PBE0 predicts that Zn on Ga's site next to interstitial H in beta-Ga2O3 (space group C2/m) has an association energy for (Zn_Ga–H_i) (q = +1) from Zn_Ga (q = 0) + H_i (q = +1) (positive = bound) of 0.42 eV and an association energy for (Zn_Ga–H_i) (q = 0) from Zn_Ga (q = -1) + H_i (q = +1) (positive = bound) of 0.74 eV.
r2SCAN+rVV10 with HSE06 band edges gives the hydrogen interstitial (H_i) in AgZnInSe3 (space group Cm) (in the growth that favours it most) a formation energy in the +1 charge state with the Fermi level at the valence band maximum of 0.81 eV, a formation energy in the 0 charge state with the Fermi level at the valence band maximum of 1.75 eV and a formation energy in the -1 charge state with the Fermi level at the valence band maximum of 2.75 eV.
r2SCAN with HSE06 band edges predicts that substitutional indium on the cadmium site (In_Cd) in Na4CdU3N8 (space group R-3m) (remark: further charges may be stable) has a free-to-bound emission linewidth at 300 K (hole capture in charge state 0) of 0.42 eV.
r2SCAN+rVV10 predicts that the (10-1) facet of C2H4CuN8O2 (space group P-1) (top layer H, then N) has an E_surf of 0.22 J m-2.